First-principles data

[r²SCAN] Ba2MgAu4Si3 (P-4m2), point defect As(Si) (4-fold site), substitution level 1/12: substitution energy = -0.66 eV
[HSE] kagome KV3Sb5, point defect Bi(Sb) (6-fold site), substitution level 1/15: substitution energy = 0.75 eV
[GGA-PBEsol] HP-clinoenstatite MgSiO3, point defect H(O) (4-fold site), substitution level 1/24: substitution energy = 7.22 eV
[GGA-PBEsol] Mg2Ga (P31c), point defect Si(Ga) (9-fold site), substitution level 1/18 (remark: doubtful: the cells may differ in a second way, such as a distortion that only some of them made, so their differences needn't come from the stated change): substitution energy = 0.29 eV
[HSE] Ba2SrO3 (Fddd), N substituting for O (site 1 of 2), 1 in 12 (remark: doubtful: it includes the strain energy of another functional's geometry): substitution energy = 5.27 eV
[r²SCAN] InBiTe2 (R3m), Hg substituting for In, 1 in 7: substitution energy = 0.58 eV
[HSE] LaY5Bi6 (C2/m), point defect Te(Bi) (site 2 of 2), substitution level 1/18: substitution energy = -1.17 eV
[DFT-LDA] Fe2Pd5 (P-1), Al substituting for Fe, 1 in 8 (remark: doubtful: it includes the strain energy of another functional's geometry): substitution energy = -2.30 eV
[r2SCAN+SOC] TaMo3C2N2 (P-6m2), point defect P(C), substitution level 1/8 (remark: doubtful: it includes the strain energy of another functional's geometry): substitution energy = 0.15 eV
[GGA-PBEsol] Zr5In (P-62m), point defect Hf(Zr) (next to 2 In and 10 Zr), substitution level 1/30: substitution energy = 0.06 eV
[PET-OMat-S (machine-learned potential)] Mo2RhCo (P4/mmm), W substituting for Mo, 1 in 16: substitution energy = 0.04 eV
[HSE] AgHg2GaTe4 (I-42m), point defect Cd(Hg), substitution level 1/8 (remark: doubtful: it includes the strain energy of another functional's geometry): substitution energy = -0.62 eV
[PBEsol+D3(BJ)] MgCd5Se6 (R3), point defect Te(Se) (site 2 of 4), substitution level 1/12 (remark: doubtful: it includes the strain energy of another functional's geometry): substitution energy = 0.65 eV
[GGA-PBEsol] TiTaMoRh (F-43m), Mn substituting for Mo, 1 in 8: substitution energy = 0.32 eV
[PET-OMat-S (machine-learned potential)] wurtzite-stannite Cu2CdSiSe4, point defect Ta(Cd), substitution level 1/4: substitution energy = 2.71 eV
[optB88-vdW] La3BiO6 (R-3), point defect Lu(La), substitution level 1/12 (remark: doubtful: it includes the strain energy of another functional's geometry): substitution energy = -0.11 eV
[MACE-MPA-0 (machine-learned potential)] Ni3InSn2 (P6/mmm), point defect Pb(In), substitution level 1/6: substitution energy = 0.60 eV
[r2SCAN+SOC] TaPt12In3 (P4/mmm), point defect Ge(In) (site 1 of 2), substitution level 1/6 (remark: doubtful: it includes the strain energy of another functional's geometry): substitution energy = 0.85 eV
[r2SCAN+D3(BJ)-ATM] SrIn5 (F-43m), Cd substituting for In (6-fold site), 1 in 20 (remark: doubtful): substitution energy = 0.02 eV
[HSE] Co4PtNiAl2 (C2/m), point defect Zn(Al), substitution level 1/8 (remark: doubtful: it includes the strain energy of another functional's geometry): substitution energy = 0.42 eV
[r²SCAN] MgLa2Y (C2/m), point defect Cd(Mg), substitution level 1/8: substitution energy = -0.53 eV
[r2SCAN+D4] Mg3Zn4Se7 (R3m), point defect As(Se) (site 7 of 7), substitution level 1/21: substitution energy = 3.10 eV
[rev-vdW-DF2] Zr8Al4CN3 (P-3m1), point defect Si(Al) (site 2 of 2), substitution level 1/12 (remark: doubtful: it includes the strain energy of another functional's geometry): substitution energy = -0.19 eV
[GGA-PBEsol] Ca2Pd (P31m), point defect Zn(Pd) (site 2 of 2), substitution level 1/9: substitution energy = 1.05 eV